monoclinic InGaAs$_2$ in Cm, #8 was studied in DFT (LDA) (remark: doubtful: it includes the strain energy of another functional's geometry), where its total energy minus that of the Cm configuration in which 61% of pairs are unlike equals 10.71 meV atom⁻¹.

monoclinic Al$_2$AsSb in Cm, #8 (Cm order with 44% unlike pairs) was studied in DFT-PBE, where its total energy minus that of the Cm configuration in which 61% of pairs are unlike equals 8.852 meV atom⁻¹.